Computed values

VWCN (Pmn2₁); OFR2; D(E) averaged from about 0.2 eV below to about 0.2 eV above EF 0.134 states/eV per atom
Zr3TaCN3 (Amm2); DFT-LDA; D(E) averaged from about 0.2 eV below to about 0.2 eV above EF 0.319 states/eV per atom
NbRuCu2 (P4/mmm); r2SCAN meta-GGA; D(E) averaged from about 0.2 eV below to about 0.2 eV above EF 0.710 states/eV per atom; mean Fermi velocity ⟨vF⟩ 3.543 10⁵ m/s; ħω_p (directional average) 4.973 eV; basal-plane Drude plasma energy ħω_p 5.496 eV; free-carrier plasma energy in the c direction 3.712 eV; orientation-averaged ρλ product 9.081 10⁻¹⁶ Ω m²
HfNi₂Cu (I4̄m2); r²SCAN+rVV10; D(E) averaged from about 0.2 eV below to about 0.2 eV above EF 0.278 states/eV per atom; mean Fermi velocity ⟨vF⟩ 5.748 10⁵ m/s
Fe₂CoPtNi₂ (P4mm), -2.4% biaxial strain in (110), no Poisson relaxation; HSE06 hybrid DFT (remark: doubtful: it relaxed to a cell whose proportions differ from the given one's by over 8%); D(E) averaged from about 0.2 eV below to about 0.2 eV above EF 0.300 states/eV per atom; DOS spin polarization near EF -30.33 %; maximum local spin moment 3.415 μB; mean in-plane stress (negative in compression) -7.326 GPa
Zn₅InGe (P4/mmm); WC; D(E) averaged from about 0.2 eV below to about 0.2 eV above EF 0.313 states/eV per atom
NiIn4 (Pm-3m); r2SCAN meta-GGA; D(E) averaged from about 0.2 eV below to about 0.2 eV above EF 0.513 states/eV per atom
LaHf₂In₃ (P4/mmm); DFT-LDA; D(E) averaged from about 0.2 eV below to about 0.2 eV above EF 0.841 states/eV per atom
PtPd₂Cd (P4/mmm), fixed PtPd₂In cell; HSE06 hybrid DFT; D(E) averaged from about 0.2 eV below to about 0.2 eV above EF 0.542 states/eV per atom; mean Fermi velocity ⟨vF⟩ 6.137 10⁵ m/s
TiTaNbRh (F4̄3m), fixed TiTaMoRh cell; rSCAN; D(E) averaged from about 0.2 eV below to about 0.2 eV above EF 0.866 states/eV per atom
NiCr (Pmma); DFT (PBEsol); D(E) averaged from about 0.2 eV below to about 0.2 eV above EF 1.093 states/eV per atom; mean Fermi velocity ⟨vF⟩ 2.122 10⁵ m/s
WNi₂ (Immm), -1% biaxial strain parallel to (001); optB88-vdW; D(E) averaged from about 0.2 eV below to about 0.2 eV above EF 0.591 states/eV per atom; mean Fermi velocity ⟨vF⟩ 4.209 10⁵ m/s
CrPdNi₄ (F4̄3m), fixed WPdNi₄ cell; DFT (PBEsol); D(E) averaged from about 0.2 eV below to about 0.2 eV above EF 1.973 states/eV per atom; DOS spin polarization near EF 53.08 %; maximum local spin moment 2.418 μB
TaAl₂ (Pmmn); HISS; D(E) averaged from about 0.2 eV below to about 0.2 eV above EF 0.384 states/eV per atom
RhPdO₂ delafossite, -1% [112̄0] uniaxial strain; DFT (PBEsol); D(E) averaged from about 0.2 eV below to about 0.2 eV above EF 0.164 states/eV per atom; mean Fermi velocity ⟨vF⟩ 5.356 10⁵ m/s; E_strained − E_unstrained 0.471 meV per atom; tension-positive uniaxial stress -1.369 GPa
Lu₂S (P6₃mc); rMS-RPBEl; D(E) averaged from about 0.2 eV below to about 0.2 eV above EF 0.802 states/eV per atom